Computed values

r²SCAN's harmonic phonons predicts that Be2CaP2 (space group No. 164) has a ΔEg(ZPR) at fixed lattice constants with r²SCAN phonons of -92 meV and a band gap renormalization at 300 K (fixed lattice, r2SCAN phonons) of -115 meV.